First-principles data

Compound	Space group	Theory	Cell volume per atom [A^3/atom]
InAlSe3	Cmc2_1	r²SCAN+D3(BJ)	25.6